Within PBEsol, IrCoW2Si2 [R-3m] is found to have a DOS near EF (about ±0.2 eV) of 0.620 states/eV per atom.

Within PBEsol, CdCuAs [I41md] is found to have a DOS near EF (about ±0.2 eV) of 0.354 states/eV per atom.

TaCa2O3 [Immm] was studied in PBEsol, where its DOS near EF (about ±0.2 eV) equals 0.389 states/eV per atom.

Ru4W [I4/m] was studied in PBEsol, where its DOS near EF (about ±0.2 eV) equals 1.021 states/eV per atom, its Voigt–Reuss–Hill shear modulus equals 174.4 GPa, its E_Hill equals 446.0 GPa, its elastic stiffness c11 equals 533.2 GPa, its elastic stiffness c12 equals 217.1 GPa and its elastic stiffness c13 equals 258.3 GPa.

Within PBEsol, CdPt2Sc [P4/mmm] (at 5 GPa) is found to have a DOS near EF (about ±0.2 eV) of 0.271 states/eV per atom and an average vF of 7.804 10⁵ m/s.

AlB2 [P6/mmm] (+3% uniaxial strain along [11-20]) was studied in WC, where its DOS near EF (about ±0.2 eV) equals 0.124 states/eV per atom.

Ta2TiSiC4 [P3m1] (-2% biaxial strain in the (10-10) plane) was studied in r2SCAN, where its DOS near EF (about ±0.2 eV) equals 0.396 states/eV per atom, its strain energy equals 9.759 meV per atom and its average of the two in-plane principal stresses (tension taken as positive) equals -6.250 GPa.

Within PBEsol, Ga3PdPt2LaCa2 [Amm2] is found to have a DOS near EF (about ±0.2 eV) of 0.547 states/eV per atom.

Within PBEsol, AlCo7 [Fm-3m] (+1.5% biaxial strain in the (001) plane) is found to have a DOS near EF (about ±0.2 eV) of 1.343 states/eV per atom, a spin polarisation of the electronic states near the Fermi level of -64.33 %, a highest spin magnetic moment among all atomic sites of 1.459 μB, a magnetocrystalline anisotropy energy (MAE, easy axis positive) of 0.002 meV per atom, a magnetocrystalline anisotropy constant K (K > 0 for an easy axis) of 0.032 MJ/m³ and an orbital magnetic moment μL of the most magnetic species of 0.069 μB.

SnRu2BaO6 [P4/mmm] was studied in PBEsol, where its DOS near EF (about ±0.2 eV) equals 0.634 states/eV per atom, its spin polarisation of the electronic states near the Fermi level equals -8.02 % and its highest spin magnetic moment among all atomic sites equals 0.797 μB.

Pt5Ta [P-62m] was studied in SCAN, where its DOS near EF (about ±0.2 eV) equals 0.679 states/eV per atom.

Within OFR2, TaRu4Al3 [P4/mmm] is found to have a DOS near EF (about ±0.2 eV) of 0.522 states/eV per atom.

Ga3NiCo2 [P4/mmm] (-0.5% biaxial strain in the (001) plane) was studied in OFR2, where its DOS near EF (about ±0.2 eV) equals 0.456 states/eV per atom, its strain energy equals -0.090 meV per atom and its average of the two in-plane principal stresses (tension taken as positive) equals -0.260 GPa.

Within r2SCAN, gamma-Ni3Mo is found to have a DOS near EF (about ±0.2 eV) of 0.734 states/eV per atom, a Voigt–Reuss–Hill shear modulus of 98.46 GPa, an E_Hill of 261.7 GPa, a νH of 0.329, a longitudinal acoustic velocity (polycrystalline average) of 6.285 km/s and a polycrystalline shear wave velocity of 3.172 km/s.

Within r2SCAN, C54 titanium disilicide (+1.5% shear strain between [100] and [001]) is found to have a DOS near EF (about ±0.2 eV) of 0.345 states/eV per atom, a strain energy of 1.231 meV per atom and a shear stress component of 1.824 GPa.

Within PBEsol, RuMnV4 [P4/mmm] is found to have a DOS near EF (about ±0.2 eV) of 0.622 states/eV per atom.

Al4NiSc2Ge2 [I4/mmm] was studied in MS-B86bl, where its DOS near EF (about ±0.2 eV) equals 0.344 states/eV per atom.

Ru5Ir [Cmmm] (-3% biaxial strain in the (001) plane) was studied in LDA, where its DOS near EF (about ±0.2 eV) equals 0.965 states/eV per atom.

InV5 [Cmmm] was studied in HSE06, where its DOS near EF (about ±0.2 eV) equals 0.503 states/eV per atom, its Voigt–Reuss–Hill shear modulus equals 87.44 GPa, its E_Hill equals 225.2 GPa, its νH equals 0.288, its longitudinal acoustic velocity (polycrystalline average) equals 6.406 km/s and its polycrystalline shear wave velocity equals 3.497 km/s.

Within r2SCAN, LiHg9 [Pmmm] (on the lattice of Ag9Li) (remark: doubtful) is found to have a DOS near EF (about ±0.2 eV) of 0.281 states/eV per atom.

Within MS-B86bl, RhSrO3 [P6_3/mmc] is found to have a DOS near EF (about ±0.2 eV) of 0.455 states/eV per atom.

Within optB86b-vdW, CoCrTe [Cmcm] (at 4 GPa) is found to have a DOS near EF (about ±0.2 eV) of 0.569 states/eV per atom.

Within LDA, ZrPt2Si2 [I4/mmm] (on the lattice of ZrNi2Si2) is found to have a DOS near EF (about ±0.2 eV) of 0.529 states/eV per atom.

Al2Ir3Mo [P4/mmm] was studied in r2SCAN, where its DOS near EF (about ±0.2 eV) equals 0.235 states/eV per atom, its Voigt–Reuss–Hill shear modulus equals 163.6 GPa, its E_Hill equals 410.8 GPa, its elastic stiffness c11 equals 519.8 GPa, its elastic stiffness c12 equals 138.5 GPa and its elastic stiffness c13 equals 194.6 GPa.